Computed values

Compound & Space group & Case & expt. & Method & Remark & Result \\
\hline
CuPd3 & I4/mmm, no. 139 & - & - & r2SCAN+SOC & - & density of states within about 0.2 eV of the Fermi level 1.266 states/eV per atom; mean Fermi velocity 2.473 10⁵ m/s \\
2H-Ag & - & under biaxial strain of +1% in the (11-20) plane & - & v2-sregTM & - & density of states within about 0.2 eV of the Fermi level 0.284 states/eV per atom; mean Fermi velocity 13.45 10⁵ m/s \\
Cd4Zn2Al & I4/mmm & on the lattice of Au4Zn2Al & - & HSE & - & density of states within about 0.2 eV of the Fermi level 0.296 states/eV per atom \\
InAlSe2Te & Cm, no. 8 & under biaxial strain of -0.8% in the (001) plane & - & TM & - & density of states within about 0.2 eV of the Fermi level 0.078 states/eV per atom \\
FeNi2Te4 & C2/m, no. 12 & +3% biaxial strain in (001), no Poisson relaxation & - & GGA-PBEsol & - & density of states within about 0.2 eV of the Fermi level 0.863 states/eV per atom; spin polarisation near the Fermi level -29.99 %; largest spin moment on one atom 1.386 μB; energy relative to the unstrained cell 19.29 meV/atom; mean in-plane stress, positive in tension 4.749 GPa \\
Sc2RuNi & P4/mmm & - & - & HSE & doubtful & density of states within about 0.2 eV of the Fermi level 0.264 states/eV per atom; mean Fermi velocity 5.203 10⁵ m/s \\
ZrWSe2Te2 & P3m1, no. 156 & - & - & rSCAN & - & density of states within about 0.2 eV of the Fermi level 0.303 states/eV per atom \\
L12 FePd3 & Pm-3m, no. 221 & - & ordered moment 3.1 μB (Cu3Au type, for Fe, atomically ordered, neutron diffraction) & r2SCAN+SOC & - & density of states within about 0.2 eV of the Fermi level 0.601 states/eV per atom; largest spin moment on one atom 3.503 μB; largest orbital moment on one atom, in size 0.061 μB \\
NiZnAl & Pmmm, no. 47 & - & - & GGA-PBEsol & - & density of states within about 0.2 eV of the Fermi level 0.373 states/eV per atom; mean Fermi velocity 7.194 10⁵ m/s; shear modulus (Hill average) 61.42 GPa; Young's modulus (Hill average) 157.2 GPa; Poisson's ratio (Hill average) 0.279; longitudinal speed of sound in a polycrystal 5.926 km/s \\
YCu & P63/mmc, no. 194 & - & - & GGA-PBEsol & - & density of states within about 0.2 eV of the Fermi level 1.200 states/eV per atom; mean Fermi velocity 2.336 10⁵ m/s \\
NaAgAlF6 & C2, no. 5 & - & - & HSE & - & density of states within about 0.2 eV of the Fermi level 0.552 states/eV per atom; shear modulus (Hill average) 14.48 GPa; Young's modulus (Hill average) 37.84 GPa; Poisson's ratio (Hill average) 0.306; longitudinal speed of sound in a polycrystal 3.763 km/s; transverse speed of sound in a polycrystal 1.988 km/s \\
HfTi2N2 & Immm, no. 71 & - & - & GGA-PBEsol & - & density of states within about 0.2 eV of the Fermi level 0.385 states/eV per atom; shear modulus (Hill average) 141.8 GPa; Young's modulus (Hill average) 348.4 GPa; Drude plasma energy (mean over directions) 4.023 eV; resistivity times mean free path, ρλ (mean over directions) 14.18 10⁻¹⁶ Ω m²; Poisson's ratio (Hill average) 0.229 \\
full-Heusler ScPd2Sn & - & +2% [001] uniaxial strain & - & r2SCAN+SOC & - & density of states within about 0.2 eV of the Fermi level 0.452 states/eV per atom; mean Fermi velocity 5.170 10⁵ m/s \\
LaZn3Si & P4mm, no. 99 & - & - & HSE & - & density of states within about 0.2 eV of the Fermi level 0.245 states/eV per atom \\
MgLa2TlN & P4/mmm, no. 123 & - & - & r²SCAN & - & density of states within about 0.2 eV of the Fermi level 0.274 states/eV per atom; shear modulus (Hill average) 45.56 GPa; Young's modulus (Hill average) 113.1 GPa; elastic constant C11 144.1 GPa; elastic constant C12 27.85 GPa; elastic constant C13 53.87 GPa \\
FeCoNi2 & P4/mmm, no. 123 & under biaxial strain of +1% in the (001) plane & - & HSE & - & density of states within about 0.2 eV of the Fermi level 0.317 states/eV per atom; spin polarisation near the Fermi level -48.13 %; largest spin moment on one atom 3.394 μB; energy relative to the unstrained cell 1.032 meV/atom; mean in-plane stress, positive in tension 1.575 GPa \\
TaTiSi & I4/mmm, no. 139 & cell parameters taken from ZrTiSi & - & LDA & - & density of states within about 0.2 eV of the Fermi level 0.715 states/eV per atom \\
LaO2 & I41/amd, no. 141 & - & - & GGA-PBEsol & - & density of states within about 0.2 eV of the Fermi level 1.421 states/eV per atom; energy relative to the Immm structure 423.0 meV/atom \\
PdPt5Ag2 & Immm, no. 71 & - & - & LDA & - & density of states within about 0.2 eV of the Fermi level 0.984 states/eV per atom \\
Ir2CuZn4 & Cmmm, no. 65 & - & - & HSE & - & density of states within about 0.2 eV of the Fermi level 0.226 states/eV per atom \\
Zr2MoAu & Fm-3m, no. 225 & - & - & PBEsol+SOC & - & density of states within about 0.2 eV of the Fermi level 0.792 states/eV per atom; mean Fermi velocity 4.030 10⁵ m/s \\
Mo2SnP & Pmn21 & on the lattice of Mo2AsP & - & LDA & - & density of states within about 0.2 eV of the Fermi level 0.563 states/eV per atom \\
hexagonal HfB2 & - & ε = +3% along [11-20], all other strain components zero & - & HSE & - & density of states within about 0.2 eV of the Fermi level 0.091 states/eV per atom; energy relative to the unstrained cell 16.58 meV/atom; uniaxial stress, positive in tension 17.45 GPa \\
CuBiTe & Pmn21, no. 31 & - & - & r2SCAN+rVV10 & doubtful & density of states within about 0.2 eV of the Fermi level 0.303 states/eV per atom \\